Computed values

4H-SiC in P63mc, P on Si's site next to Sc on Si's site, 4H polytype, charge +1, spin 1/2, on the quasi-cubic site of Si and the quasi-cubic site of Si, about C1 symmetry, nucleus: Si with 4 C at 1.86 to 1.90 Å, 1.88 Å from the atom with the most spin
functional: DD-PBE0 on HSE06 geometries
remark: the isotropic part lacks core polarization
isotropic hyperfine constant a(²⁹Si): 23.3 MHz
A_dip(²⁹Si) (A∥ = A_iso + 2A_dip): -0.50 MHz

diamond cubic silicon in Fd-3m, point defect Ca_i, charge 0, spin 1, about C3v symmetry, nucleus: Si with 4 Si at 2.35 to 2.36 Å, 5.99 Å from the atom with the most spin, mean of 3 alike
functional: r²SCAN on HSE06 geometries
remark: probably depends on the cell's size; rough, as it's sensitive to the k-mesh; the isotropic part lacks core polarization
isotropic hyperfine constant a(²⁹Si): -12.1 MHz
A_dip(²⁹Si) (A∥ = A_iso + 2A_dip): -0.12 MHz

beta-Si3N4 in P63/m, Ge on Si's site next to Mg on Si's site, charge -1, spin 1/2, about Cs symmetry, nucleus: Si with 4 N at 1.73 to 1.74 Å, 3.31 Å from the atom with the most spin, mean of 2 alike
functional: r²SCAN on HSE06 geometries
remark: the isotropic part lacks core polarization
isotropic hyperfine constant a(²⁹Si): 3.69 MHz
A_dip(²⁹Si) (A∥ = A_iso + 2A_dip): -0.58 MHz

Si2N2O in Cmc21, Al on Si's site next to B on Si's site, charge +1, spin 3/2, about C1 symmetry, nucleus: Si with 1 O at 1.60 Å and 3 N at 1.70 to 1.77 Å, 3.45 Å from the atom with the most spin
functional: HSE06
remark: the isotropic part lacks core polarization
isotropic hyperfine constant a(²⁹Si): 9.00 MHz
A_dip(²⁹Si) (A∥ = A_iso + 2A_dip): 0.20 MHz

alpha-quartz silica in P3_221, P_Si–Sn_Si center, charge 0, spin 1/2, about C1 symmetry, nucleus: Si with 4 O at 1.59 to 1.63 Å, 3.34 Å from the atom with the most spin
functional: DD-PBE0 on HSE06 geometries
remark: the isotropic part lacks core polarization
isotropic hyperfine constant a(²⁹Si): -16.3 MHz
A_dip(²⁹Si) (A∥ = A_iso + 2A_dip): -1.07 MHz